DFT results

## orthorhombic Cr2Te2S [Pbcn]
r²SCAN+rVV10 fit to orders results
magnon bandwidth by the fit to orders: 108 meV
Curie-Weiss temperature by the fit to orders: 415 K
mean-field Curie temperature by the fit to orders: 415 K
spin-wave stiffness by the fit to orders: 214 meV Å²

## cubic Ac2NiMnO6 [Fm-3m]
r²SCAN+U fit to orders results
magnon bandwidth by the fit to orders: 258 meV
Curie-Weiss temperature by the fit to orders: 488 K
mean-field Curie temperature by the fit to orders: 531 K
spin-wave stiffness by the fit to orders: 184 meV Å²

## monoclinic Cr2Se2S [C2/c]
r²SCAN+rVV10 fit to orders results
magnon bandwidth by the fit to orders: 107 meV
Curie-Weiss temperature by the fit to orders: 379 K
mean-field Curie temperature by the fit to orders: 379 K
spin-wave stiffness by the fit to orders: 177 meV Å²

## KCrSe2 [Fd-3m]
r²SCAN+rVV10 fit to orders results
magnon bandwidth by the fit to orders: 110 meV
Curie-Weiss temperature by the fit to orders: 450 K
mean-field Curie temperature by the fit to orders: 450 K
spin-wave stiffness by the fit to orders: 171 meV Å²

## orthorhombic CrSeI [Pmmn]
r²SCAN+rVV10 fit to orders results
magnon bandwidth by the fit to orders: 92 meV
Curie-Weiss temperature by the fit to orders: 376 K
mean-field ordering temperature by the fit to orders: 376 K